Computed values

compound  case  theory  remark  P_⊥(mid-film)/P_⊥(bulk) [%]
short-circuited capacitor of tetragonal P4mm PbTiO3(001) with VN(001) electrodes  17 cation planes thick, ending in TiO2, rock-salt VN strained to fit the film, abrupt single-domain model  r2SCAN+rVV10  not checked against measurements; the electrode is strained by up to 5.3%; carriers spilled into the film in r2SCAN+rVV10, so barriers and fields reflect a pinned band edge, not the interface  86